Computed values

Cs3CuAu2Zr3N6 (space group C222) by PBEsol => average distance between Au and its 4 nearest neighbours 2.262 Å